{"compound": "trigonal FeCo2Pd", "space_group": "#156", "method": "DFT (PBEsol)", "lowest Γ-point phonon frequency excluding acoustic modes (imaginary reported as negative) [1/cm]": 49.96}
{"compound": "orthorhombic ordered AlP0.25As0.75", "space_group": "#38", "method": "PET-OMAD-S (machine-learned potential)", "lowest Γ-point phonon frequency excluding acoustic modes (imaginary reported as negative) [1/cm]": 66.70}